PBEsol gives Mg2Cd2SeS3 [Imm2] a ΔEf of -0.96 eV/atom. PET-MAD-S 1.6 (machine-learned potential) predicts that Mg2ZnCdS4 [I-4] has a ΔEf of -1.29 eV/atom. MACE-MPA-0+D3(BJ) (machine-learned potential) gives PInO3 [Cmc21] a ΔEf of -1.91 eV/atom. PBEsol predicts that CoPt3Si8 [Pm-3m] has a ΔEf of -0.54 eV/atom. PBEsol gives Y2Ir3Zn [R-3m] a ΔEf of -0.70 eV/atom. HSE06 predicts that Sr2WAlO6 [Fm-3m] has a ΔEf of -2.74 eV/atom. r²SCAN predicts that Ge4As3P [I4mm] has a ΔEf of 0.09 eV/atom. PBEsol gives PbSiO4 [P2221] a ΔEf of -1.68 eV/atom. HSE06 predicts that Bi4Al3GaO12 [P-1] has a ΔEf of -1.90 eV/atom. PET-OMat-S (machine-learned potential) gives BaIr2Cd [R-3m] a ΔEf of -0.02 eV/atom. MACE-MPA-0 (machine-learned potential) gives W2Nb2GeSi7 [P4mm] a ΔEf of -0.37 eV/atom. rVV10 gives InGaSb2Se2Te4 [Pm] a ΔEf of -0.20 eV/atom.